formula	space group	functional	result
Pd8AuSe2	Cm	r2SCAN	mean Bader charge (Pd) 0.03 e; mean Bader charge (Au) -0.20 e; mean Bader charge (Se) -0.04 e
ZnLa₂RaS₅	I4/mcm	r²SCAN+rVV10	mean Bader charge (Ra) 1.55 e; mean Bader charge (La) 1.91 e; mean Bader charge (Zn) 0.93 e; mean Bader charge (S) -1.26 e